First-principles data

## F⁺ fragment ion production via e⁻ + NbFCl₂ → NbCl₂ + F⁺ + 2e⁻ in the gas phase
CCSD(T)//ωB97X-D3(BJ) results
remark: not checked against measurements
reaction threshold energy from thermochemistry at 0 K: 23.13 eV

## gas-phase dissociative electron attachment e⁻ + NbMe4 → NbMe3⁻ + CH3
B2GP-PLYP-D3(BJ)//ωB97X-D3(BJ) results
remark: not checked against measurements
reaction threshold energy from thermochemistry at 0 K: 2.22 eV

## EI fragmentation pathway YH + e⁻ → Y⁺ + H + 2e⁻ (gas phase)
PBE0-D3(BJ)//ωB97X-D3(BJ) results
remark: not checked against measurements; a ground state's spin is unsure
reaction threshold energy from thermochemistry at 0 K: 8.88 eV

## the gas-phase dissociative ionization e⁻ + BMe(NH2) → BMe⁺ + NH2 + 2 e⁻
r²SCAN-D4//ωB97X-D3(BJ) results
remark: not checked against measurements
reaction threshold energy from thermochemistry at 0 K: 13.20 eV

## ion-pair production in the gas phase (e + NiCl(NH₂) → Ni(NH₂)⁺ + Cl⁻ + e)
r²SCAN-D4//ωB97X-D3(BJ) results
remark: not checked against measurements
reaction threshold energy from thermochemistry at 0 K: 8.45 eV

## dissociative electron attachment to gas-phase PH(SiH₃) producing PH⁻ and SiH₃
B2GP-PLYP-D3(BJ)//ωB97X-D3(BJ) results
remark: not checked against measurements
reaction threshold energy from thermochemistry at 0 K: 1.88 eV

## ion-pair production in the gas phase (e + TiF₂(OH) → TiF(OH)⁺ + F⁻ + e)
ωB97M-V//ωB97X-D3(BJ) results
remark: not checked against measurements
reaction threshold energy from thermochemistry at 0 K: 10.24 eV

## the gas-phase dissociative ionization e⁻ + AsHMe2 → AsMe2 + H⁺ + 2 e⁻
B2GP-PLYP-D3(BJ)//ωB97X-D3(BJ) results
remark: not checked against measurements
reaction threshold energy from thermochemistry at 0 K: 16.54 eV

## ion-pair production in the gas phase (e + FeCl(CO)₂ → Fe(CO)₂⁺ + Cl⁻ + e)
PBE0-D3(BJ)//ωB97X-D3(BJ) results
remark: not checked against measurements; a ground state's spin is unsure
reaction threshold energy from thermochemistry at 0 K: 7.12 eV

## gas-phase dissociative electron attachment e⁻ + ZrCpH2 → ZrH2⁻ + Cp
r²SCAN-D4//ωB97X-D3(BJ) results
remark: not checked against measurements
reaction threshold energy from thermochemistry at 0 K: 3.82 eV

## gas-phase electron-impact dissociative ionization C₄F₁₀ + e⁻ → CF₃CFCF₂CF₃⁺ (rearranged) + F + 2e⁻, parent molecule: decafluorobutane
B2GP-PLYP-D3(BJ)//ωB97X-D3(BJ) results
remark: this method's mean absolute error is over its lab check's limit
reaction threshold energy from thermochemistry at 0 K: 14.29 eV

## gas-phase dissociative ionization e⁻ + InMe(Me-amd) → InMe + Me-amd⁺ (rearranged) + 2 e⁻, Me-amd: N,N'-dimethylacetamidinato
PBE0-D3(BJ)//ωB97X-D3(BJ) results
remark: not checked against measurements
reaction threshold energy from thermochemistry at 0 K: 10.10 eV

## the gas-phase dissociative ionization e⁻ + Hf(MeCp)2Me → Hf(MeCp)2⁺ + CH3 + 2 e⁻
B2GP-PLYP-D3(BJ)//ωB97X-D3(BJ) results
remark: not checked against measurements
reaction threshold energy from thermochemistry at 0 K: 8.39 eV

## the gas-phase dissociative electron attachment e⁻ + furan → C4H3O (SMILES [c]1ccoc1) + H⁻
ωB97M-V//ωB97X-D3(BJ) results
remark: not checked against measurements
reaction threshold energy from thermochemistry at 0 K: 4.40 eV

## the gas-phase dissociative ionization e⁻ + Hf(NMe2)(OH) → Hf(NMe2)⁺ + OH + 2 e⁻
PBE0-D3(BJ)//ωB97X-D3(BJ) results
remark: not checked against measurements
reaction threshold energy from thermochemistry at 0 K: 11.38 eV

## gas-phase DEA reaction TiOF + e⁻ → TiF + O⁻
ωB97M-V//ωB97X-D3(BJ) results
remark: not checked against measurements; unsure, as CCSD(T) disagrees
reaction threshold energy from thermochemistry at 0 K: 5.23 eV

## gas-phase ion-pair formation e⁻ + BCl2(acac) → BCl(acac)⁺ + Cl⁻ + e⁻, acac: acetylacetonato
B2GP-PLYP-D3(BJ)//ωB97X-D3(BJ) results
remark: not checked against measurements
reaction threshold energy from thermochemistry at 0 K: 5.90 eV

## gas-phase dissociative ionization e⁻ + Hf(OMe) → Hf + OCH3⁺ (rearranged) + 2 e⁻
PBE0-D3(BJ)//ωB97X-D3(BJ) results
remark: not checked against measurements; an atom's spin-orbit lowering may be too small
reaction threshold energy from thermochemistry at 0 K: 12.44 eV

## the gas-phase dissociative ionization e⁻ + Al(vinyl)2 → Al(vinyl)⁺ + C2H3 + 2 e⁻
CCSD(T)//ωB97X-D3(BJ) results
remark: not checked against measurements
reaction threshold energy from thermochemistry at 0 K: 10.12 eV

## the gas-phase dissociative ionization e⁻ + Nb(NtBu)F3 → NbF3 + NtBu⁺ (rearranged) + 2 e⁻
r²SCAN-D4//ωB97X-D3(BJ) results
remark: not checked against measurements; a ground state's spin is unsure
reaction threshold energy from thermochemistry at 0 K: 11.51 eV

## gas-phase DEA reaction SiCl₂(NH₂)₂ + e⁻ → SiCl(NH₂)₂ + Cl⁻
ωB97M-V//ωB97X-D3(BJ) results
remark: not checked against measurements
reaction threshold energy from thermochemistry at 0 K: 1.45 eV

## gas-phase dissociative electron attachment e⁻ + InH2(NEtMe) → InH(NEtMe)⁻ + H
r²SCAN-D4//ωB97X-D3(BJ) results
remark: not checked against measurements
reaction threshold energy from thermochemistry at 0 K: 1.32 eV

## gas-phase dissociative ionization e⁻ + NEt3 → CH3CH2N(CH2)CH2CH3 + CH3⁺ + 2 e⁻, parent molecule: triethylamine
B2GP-PLYP-D3(BJ)//ωB97X-D3(BJ) results
remark: this method's mean absolute error is over its lab check's limit
reaction threshold energy from thermochemistry at 0 K: 13.03 eV

## gas-phase dissociative ionization e⁻ + TeH(vinyl) → TeH⁺ + C2H3 + 2 e⁻
CCSD(T)//ωB97X-D3(BJ) results
remark: not checked against measurements
reaction threshold energy from thermochemistry at 0 K: 11.56 eV